{"compound": "reaction CoCp(CO)2* + H* → Co(CO)2* + CpH* on Co(0001)", "method": "r2SCAN+rVV10//rev-vdW-DF2", "remark": "this method puts whole depositions too far uphill; its magnetic state may differ from rev-vdW-DF2's", "ΔE_rxn (species adsorbed separately) [eV]": 0.67}
{"compound": "the reaction SiH2CH3* → SiHCH3* + H* on Si-terminated hexagonal MoSi2(10-11)", "method": "r2SCAN+rVV10//rev-vdW-DF2", "remark": "not checked against measurements", "ΔE_rxn (species adsorbed separately) [eV]": -0.53}
{"compound": "reaction Mo((CH3)3CNH)((CH3)3CN)(NH3)* → Mo((CH3)3CN)2(NH3)* + H* on Mo/N-terminated β-Mo2N(001)", "method": "optB88-vdW//rev-vdW-DF2", "remark": "this method puts whole depositions too far uphill; the program warned about an electronic state", "ΔE_rxn (species adsorbed separately) [eV]": -0.12}
{"compound": "Pt(111) with 0.9 F/nm² on the terrace", "system": "etch step *PtF4 + *F → PtF5(g) (the Pt is an adatom, and takes F from the terrace), surface unit cell of 1.07 nm²", "method": "rev-vdW-DF2//r2SCAN+rVV10", "remark": "not checked against measurements; its electronic state is in doubt; the initial surface has a lower form; the open-shell product is less sure", "reaction energy to the separated products [eV]": 3.56}